| Compound | Symmetry | Case | Method | Result |
|---|---|---|---|---|
| Sr2Nb2O7 | Cmcm | (010) surface | r2SCAN | surface energy 0.5 J/m² |
| Ti3P | P42/n | - | PBEsol+DMFT at 600 K with a fixed double counting, paramagnetic | DMFT-calculated electronic gap of the paramagnet 0.0 eV; correlation-induced mass enhancement calculated with DMFT 1.21; γ per formula unit (DMFT) 8.4 mJ/(mol K²); largest instantaneous local magnetic moment along one axis from DMFT 1.66 Bohr magnetons; largest PM-state long-lived site magnetic moment along one axis calculated with DMFT 0.15 Bohr magnetons |
| P | C2/m | (310) surface | r2SCAN+rVV10 | surface energy 0.1 J/m² |
| Sc2Ni21B6 | Fm-3m | - | r2SCAN | computed band-gap energy 0.0 eV |
| Ruddlesden-Popper Sr2TiO4 | I4/mmm | - | AFQMC on cohesion (with the RPA's size correction) | AFQMC cohesive energy 5.99 eV/atom; relative correlation contribution to the cohesive energy 37 % |
| YPd4Au3 | Pmma | - | r2SCAN | calculated density 13.42 g/cm^3; decomposition energy (negative if stable) 24 meV atom⁻¹; E_coh 4.34 eV/atom; electronic density of states at the Fermi level N(EF) 0.31 per eV per atom |
| Nb2CuSi2 | Immm | - | r2SCAN+rVV10 | magnetic moment 0.0 μB per atom |
| Co4ScGe6 | I-42m | - | r2SCAN | magnetic moment 0.0 μB per atom |
| CdSc3N | Pm-3m | (210) surface | r2SCAN | surface energy 1.9 J/m² |
| L21 InTiNi2 | - | (331) surface, spin-restricted | r2SCAN | surface energy 1.8 J/m² |
| InZnPS | R3m | - | r2SCAN | calculated density 4.40 g/cm^3; decomposition energy (negative if stable) 67 meV atom⁻¹; E_coh 3.17 eV/atom |
| Zn2SeS | R3m | - | r2SCAN | bulk modulus K 71 GPa |
| NiSeO3 | Pnma | - | r2SCAN+U+rVV10 | bulk modulus K 122 GPa |
| VNa4O4 | P-1 | - | r2SCAN | cell volume per atom 14 Å^3/atom |
| L21 AlMnFe2 | - | - | OFR2 | ΔEf -0.2 eV/atom |
| MgAs2O6 | P-31m | - | HSE06 | E (HSE06) 223 GPa; HSE06 shear modulus G 89 GPa; bulk modulus calculated with the HSE06 hybrid functional 152 GPa; specific modulus 44.5 GPa cm³/g |